DFT results

According to r2SCAN meta-GGA, the (10-10) surface of Ca10Pt7Si3 (#193) (terminated by Ca2Pt3Si over 2 Ca) has a work function of 3.47 eV.

At the r2SCAN meta-GGA level, the (201) surface of U2Co2Al (#127) (terminated by Co over U) shows a moment within spheres of topmost atoms (Co) of 0.57 μB and a moment within spheres of topmost atoms (U) of 2.17 μB.

According to HSE06 hybrid DFT, the (010) surface of TlFe2Se2 (#63) (terminated by Tl over Se, from the bulk band edges) has an electron affinity of 2.59 eV.

According to r2SCAN with HSE06 band edges, In on Ga's site in Ba2InGaO5 (Imma) (in the growth that favours it most) has a formation energy with Fermi level at valence band top (charge +1) of 0.47 eV, a formation energy with Fermi level at valence band top (charge 0) of 0.51 eV, a formation energy with Fermi level at valence band top (charge -1) of 3.48 eV and a formation energy with Fermi level at valence band top (charge -2) of 6.54 eV.

At the r2SCAN with HSE06 band edges level, vanadium substituting for strontium in BaSr3O4 (#65) (site 2b at 0.5 0 0) shows a unpaired electrons (charge +3) of 0.00, a unpaired electrons (charge +2) of 1, a unpaired electrons (charge +1) of 2 and a unpaired electrons (charge 0) of 3.

At the HSE06 hybrid DFT level, the (101) surface of MgZnZrO4 (Imma) (ending in half a plane of Mg over Zn, from the bulk band edges) shows an electron affinity of 0.89 eV.

At the r2SCAN+rVV10 with HSE06 band edges level, a tin-on-sulfur antisite defect (Sn_S) in Sr2SnS4 (#40) (site 8c at 0.05 0.27 0.16, in the growth that favours it most) shows a formation energy with Fermi level in mid gap of 2.38 eV.

According to r2SCAN meta-GGA, the (100) surface of MnCuAs (#62) (terminated by Mn over Cu) has a moment within spheres of topmost atoms (Mn) of 3.98 μB.

At the HSE06 hybrid DFT level, a boron–nitrogen divacancy (V_B–V_N) in hexagonal BN (remark: the host may rearrange around v_B–v_N(+1)) shows a transition level above valence band (+1/0) of 0.50 eV and a transition level below conduction band (+1/0) of 5.05 eV.

At the DD-RSH-CAM level, a selenium-on-arsenic antisite defect (Se_As) in As2SeS2 (#14) (site 4e at 0.05 0.13 0.28) shows a transition level above valence band (+1/0) of 1.16 eV, a transition level below conduction band (+1/0) of 0.80 eV, a transition level above valence band (0/-1) of 1.21 eV and a transition level below conduction band (0/-1) of 0.74 eV.

At the r2SCAN with HSE06 band edges level, Si vacancy in Cu2ZnSiTe2S2 (C2) shows a transition level above valence band (+2/+1) of 0.49 eV, a transition level below conduction band (+2/+1) of 1.29 eV, a transition level above valence band (-1/-2) of 0.60 eV, a transition level below conduction band (-1/-2) of 1.18 eV, a transition level above valence band (-2/-3) of 1.56 eV and a transition level below conduction band (-2/-3) of 0.22 eV.

According to r2SCAN+rVV10 with HSE06 band edges, europium substituting for germanium (Eu_Ge) in Ge4Se3S (#2) (site 2i at 0.24 0.87 0.38, in the growth that favours it most) has a formation energy with Fermi level at valence band top (charge 0) of 0.52 eV.

At the HSE06 hybrid DFT level, V_Y-mediated Be_Y diffusion in YOF (#166) (rhombohedral, q = -4) (remark: The guest and the vacancy have formal charges of one sign, so they may repel, and be kept together only by the definition; The lowest form's or the saddle's largest moves, in the smaller cell and then in HSE06, add up to over 0.8 Å, so HSE06's value is less sure) shows a migration barrier (within the (0 0 1) plane) of 2.29 eV.

At the r2SCAN meta-GGA level, the (0001) surface of LaAl2Ge2 (#164) (terminated by Al over Ge) shows an outer atoms move out from slab middle (Al) of -0.16 Å.

According to r2SCAN meta-GGA, the (100) surface of α-ZnSO4 (terminated by O over S and 3 O) has a surface energy of 0.75 J/m².

According to r2SCAN+rVV10 with HSE06 band edges, the aluminum self-interstitial (Al_i) in Sr3AlAs3 (#64) (in the growth that favours it most) has a formation energy with Fermi level at valence band top (charge +3) of -0.53 eV.

According to r2SCAN meta-GGA, the (110) surface of rock-salt NaH (terminated by half a layer of NaH over NaH, from the bulk band edges) has an electron affinity of 0.22 eV.

According to HSE06 hybrid DFT, the (101) surface of chalcopyrite ZnSiSb2 (terminated by half a layer of Sb over Zn, Sb and Si, from the bulk band edges) has an electron affinity of 3.35 eV.

At the r2SCAN+rVV10 level, a neutral vacancy on the selenium sublattice (V_Se) in Cd2ZnSe2S (#36) (Se-rich) shows a unrelaxed formation energy of 4.05 eV and a change of net moment of 0.0 μB.

According to r2SCAN with HSE06 band edges, a gallium-on-aluminum antisite defect (Ga_Al) in GaAlN2 (#156) (in the growth that favours it most) has a formation energy with Fermi level at valence band top (charge 0) of 0.05 eV.

According to HSE06 hybrid DFT, the (02-27) surface of Ba3Sc4O9 (#166) (terminated by Ba (out of Ba3Sc4O9) over Ba2Sc4O9 (out of Ba3Sc4O9) and Ba3Sc4O9, from the bulk band edges) has an electron affinity of -0.63 eV.

According to r2SCAN with HSE06 band edges, hydrogen at an interstitial site (H_i) in CdZnGe2P4 (#82) has an emission width at 300 K (hole capture at charge -1) of 0.29 eV.

According to r2SCAN+U, the (010) surface of Hf2MoO6 (P-1) (ending in Hf over O, from the bulk band edges) has an electron affinity of 4.84 eV.

At the RPA+ on r2SCAN's orbitals level, indium interstitial migration in HfO2 (monoclinic, q = +3) (remark: this method missed its lab check) shows a migration barrier (within the (-1 0 2) plane) of 2.52 eV.